Calculated properties

1. potassium calcium magnesium arsenide K2CaMgAs2 (space group P-4m2, no. 115), Sn_As center, 1/8 substitution: PBEsol+D3 (remark: doubtful: it includes the strain energy of another functional's geometry) substitution energy 2.12 eV
2. rock salt indium monoarsenide (space group Fm-3m, no. 225), V_As^{×} center, 32-atom supercell, As-rich conditions: HSE06 (remark: doubtful: it includes the strain energy of another functional's geometry) formation energy -0.40 eV